AcCN2F (P21/m), (010) surface plane, 8.2 Å thick layer by SevenNet-0 (machine-learned potential) → surface energy 0.50 J/m²
SnHgYb (P63mc), (11-20) surface plane, 9.6 Å thick layer by PBEsol → surface energy 0.89 J/m²
Ru5Pt2 (Immm), (010) surface, 7.6 Å film by r2SCAN → density of states within about 0.2 eV of the Fermi level 1.181 states/eV per atom
InFe3 (P63/mmc), (0001) surface plane, 8.4 Å thick layer by MACE-MPA-0 (machine-learned potential) → surface energy 1.40 J/m²
SnCsFBr2 (P21/m), (010) surface plane, 10.9 Å thick layer by r2SCAN → ionization potential 5.17 eV
Al3CuRu2 (P4/nmm), neutral B interstitial (B_i), supercell size: 24 atoms by r2SCAN → density of states within about 0.4 eV of the Fermi level 0.337 states/eV per atom
Cs3SO4F (P-43m), neutral O vacancy defect (Vac_O), vs. pure elements, 36 atoms/cell by PBEsol → defect formation energy 3.18 eV
Sn2AuCo (P-3m1) by PET-OMat-S (machine-learned potential) → energy of formation -0.14 eV per atom